DFT results

low-density non-crystalline InGaZnO₄ (mass density 4.75 g/cm³), O atom (neighbours Zn at 1.91 Å (which has 4 O), In at 2.07 Å (4 O), In at 2.20 Å (5 O); 2.87 Å from the defect) at an O vacancy (charge 0; the missing O was bonded to 3 In; nearest metals In at 1.8 Å, In at 1.9 Å, In at 2.3 Å, Ga at 3.2 Å and Zn at 3.6 Å) by LAK on r2SCAN geometries (remark: such values missed their lab check; a learned potential made the glass) => ¹⁷O quadrupolar coupling constant C_Q 4.29 MHz, quadrupolar asymmetry parameter ηQ 0.69